Computed values

formula & theory & remark & Gibbs free energy change on adsorption (harmonic) at 200 °C and 10 Pa [eV] & Gibbs free energy change on adsorption (harmonic) at 300 °C and 10 Pa [eV] & Gibbs free energy change on adsorption (harmonic) at 400 °C and 10 Pa [eV] \\
\hline
AlH3 adsorbed on the Ru (0001) facet & optB88-vdW//rev-vdW-DF2 & the same calculation in rev-vdW-DF2 missed its lab check on binding energies & -2.32 & -2.08 & -1.84 \\